First-principles data

Fe7Al (P4/mmm) by r²SCAN → density 7.29 g/cm^3, ΔE vs. competing phases 9 meV/atom, crystal binding energy relative to isolated atoms 4.63 eV/atom, total DOS at the Fermi energy 0.53 per eV per atom
In31PTe32S16 (Cm) by HSEsol → magnetic moment 0.00 μB per atom